DFT results

At the r²SCAN level, a Zn atom (neighbours O at 1.91, 1.91, 1.95 and 2.48 Å; nearest metal Ga at 3.02 Å; 4.51 Å from the defect) at an O vacancy (charge +1; the missing O was bonded to 3 Ga; nearest metals Ga at 1.7 Å, Ga at 1.8 Å, Ga at 2.3 Å, Ga at 3.4 Å and Ga at 3.4 Å) in amorphous Ga-Zn-O with Ga:Zn = 5:1 (remark: a learned potential made the glass; this form is never the stable one in HSE06) shows a local s spin magnetization inside the PAW sphere of 0.003 electrons, a n_p↑ − n_p↓ within the atomic PAW sphere of 0.002 electrons and a n_d↑ − n_d↓ in the atom's PAW sphere of 0.003 electrons.